Calculated properties

Within PBE, NiSb₃Zr₅ (space group P6₃/mcm, No. 193) is found to have a formation energy of -0.72 eV/atom.